## fully CH₃-capped Si(111) (1:1 ratio of CH₃ to top-layer Si), etch step (*Si)3Si(CH3) + HF(g) → (*Si)2SiF(CH3) + *SiH (HF breaking the Si-Si back bond), cell area 1.15 nm²
HSE06-D3(BJ)//r2SCAN+rVV10 with a ωB97M-V cluster correction results
remark: r2SCAN+rVV10 missed its lab check on barriers; a lower path may exist
activation barrier (from the adsorbed state): 2.47 eV
transition-state energy (relative to the separated reactants): 2.35 eV
reverse barrier: 2.27 eV

## InGaZnO₄ (amorphous), O atom (bonded to 1 In, 2 Ga and 1 Zn; 3.11 Å from the defect) at an O vacancy (charge 0; the missing O was bonded to 3 In and 1 Ga; nearest metals In at 1.9 Å, In at 2.0 Å, In at 2.5 Å, Ga at 2.5 Å and Ga at 2.9 Å)
r²SCAN results
remark: such values missed their lab check; a learned potential made the glass
quadrupole coupling C_Q of ¹⁷O: -2.03 MHz
field-gradient asymmetry η: 0.69

## gaseous AlH3(NCMe)⁺, doublet, cation of: (acetonitrile)trihydridoaluminium
ωB97X-D3(BJ) results
shortest Al-H distance (center to ligand): 1.548 Å
longest Al-H distance (center to ligand): 1.667 Å
Al-N distance: 1.915 Å
smallest H-Al-H angle: 54 degrees
largest H-Al-H angle: 132 degrees
smallest H-Al-N angle: 105 degrees

## pristine Cu(111), reaction C2H3O2* + NH3 → AcOH + NH2* at a full inhibitor layer of acetic acid (bound by AcOH → C2H3O2* + ½ H2; 6.7 per nm²), 1.48 nm² supercell, gas pressure 10 Pa
transition-state theory on rev-vdW-DF2//r2SCAN+rVV10 results
remark: r2SCAN+rVV10 missed its lab check on layers' densities and losses; other bonds change too
log10 of the reaction probability per collision (250 °C): -8.6

## short-circuited TiC(111)/wz-Al₀.₆₇Sc₀.₃₃N(0001)/TiC(111) heterostructure with each electrode terminated by its C plane, 8 cation planes thick, ordered alloy with zigzag chains of the rarer cation, rock-salt TiC strained to fit the film, single domain, at the interface that the polarization points toward
r2SCAN+rVV10 results
remark: not checked against measurements; the electrode is strained by up to 7.1%; an electrode reconstructed; an interface reacted
distance from the film's outermost cations to the electrode's first plane: 1.97 Å
buckling of the electrode's first plane: 0.58 Å
Bader charge of the nearer half of the electrode: -4.53 e/nm²
mean Bader charge of the film's outermost N: -2.18 e
greatest height of the film's N beyond its outermost cations: -0.33 Å

## α-cristobalite SiO₂(101) surface with 4.9 single silanols/nm², etch step (*NH)(*O)2SiF + HF(g) + H2O(g) → (*NH)(*O)SiF2 + *OH + H2O(g) (HF breaking the Si-O back bond, with H2O as the proton's relay; NH in place of one of the site's O neighbours), cell area 1.63 nm²
HSE06-D3(BJ)//r2SCAN+rVV10 with a CCSD(T) cluster correction results
remark: not checked against measurements
co-adsorption energy of both molecules before reaction (negative if bound): -1.07 eV
reaction energy (from the separated reactants to the separated products): 0.28 eV
reaction energy (from the separated reactants to the adsorbed products, before desorption): -0.41 eV

## H interstitial in amorphous In-Ga-Zn-O (In:Ga:Zn = 2:1:3)
r²SCAN results
remark: a learned potential made the glass; not checked against measurements; some of its traps are shallow in r2SCAN, and may ionise in a larger cell
standard deviation over sites of the energy as a hydroxyl beside two trapped electrons less that as a hydride (charge -1): 0.44 eV

## CsCl-type RuSi with a smooth, uncontaminated (110) surface, 1×1 lateral periodicity
r²SCAN results
relaxation of the top interlayer spacing (negative if it contracts): -0.7 %

## 4H-silicon carbide, Nᵢ defect, total spin moment of 0 μB in the +1 charge state and 1 μB in the 0 charge state
HSE06 results
remark: such values missed their lab check
emission width at 0 K (electron capture at charge +1): 0.47 eV

## the reaction BNB* → BN* + B* on Mo(110)
harmonic transition-state theory on optB88-vdW//rev-vdW-DF2 results
remark: the same calculation in rev-vdW-DF2 missed its lab check on barriers
log10 of the forward rate constant in s⁻¹ (200 °C): 0.4
log10 of the forward rate constant in s⁻¹ (300 °C): 2.6
log10 of the forward rate constant in s⁻¹ (400 °C): 4.1
log10 of the backward rate constant in s⁻¹ (300 °C, per site at unit coverages): 3.5

## amorphous In-Ga-Zn-O (In:Ga:Zn = 3:1:2), O atom (of those within 4 Å) whose 1s level changes most at interstitial H (charge -1)
r2SCAN ΔSCF results
remark: not checked against measurements; a learned potential made the glass; without the cell's charged background, about 0.2 eV higher per unit of positive charge; some sites aren't minima in HSE06; some sites include a lasting rearrangement of the glass; most sites probably have a lower form
core-level O 1s binding-energy shift (relative to its element's mean in the defect-free film, mean over 22 sites): -0.26 eV
core-level O 1s binding-energy shift (relative to its element's mean in the defect-free film, lowest of 22 sites): -0.82 eV
core-level O 1s binding-energy shift (relative to its element's mean in the defect-free film, highest of 22 sites): 0.17 eV
core-level O 1s binding-energy shift (relative to its element's mean in the defect-free film, mean over the 7 sites where it's bonded to 2 In and 1 Ga): -0.16 eV
core-level O 1s binding-energy shift (relative to its element's mean in the defect-free film, mean over the 4 sites where it's bonded to 2 In and 1 Zn): -0.54 eV

## HfO₂ in space group Pca2₁ (No. 29), (111) film, +2% epitaxial strain
r2SCAN+rVV10 results
remark: not checked against measurements
lattice constant a: 5.281 Å
lattice constant b: 5.060 Å
lattice constant c: 5.076 Å

## gas-phase electron-impact dissociative ionization CoBr(CO) + e⁻ → CO⁺ + CoBr + 2e⁻
ωB97M-V//ωB97X-D3(BJ) results
remark: not checked against measurements; the double hybrid and the other functionals disagree
thermochemical threshold energy at 0 K: 15.74 eV

## La-doped wurtzite Al₀.₇₅Sc₀.₂₅N with La on 8.33% of cation sites, (0001) film, in-plane biaxial strain +3%, a single quasi-random Al₃₂Sc₁₂La₄N₄₈ configuration
r2SCAN+rVV10 results
effective coordination number of N: 3.6
mean bond length of N: 1.977 Å

## gaseous TiCl4
PBE0-D3(BJ) results
Ti-Cl distance (centre to ligand): 2.163 Å
intrinsic atomic orbital charge on the central Ti: 1.18 e
Bader charge on the central Ti: 2.06 e

## model 2 of the SiO₂/Si(110) interface, O atom (bonded to 1 Si at 1.53 Å; 0.0 Å from the defect's centre; 3.6 Å into the amorphous SiO2 from the interface) at an O dangling bond (backed by one Si) (charge -1; 3.6 Å into the amorphous SiO2 from the interface) in a stack
r2SCAN ΔSCF on HSE06 geometries results
remark: atoms' shifts narrowly missed their lab check; one small model of the interface
core-level O 1s binding-energy shift (relative to the same atom without the defect): -5.09 eV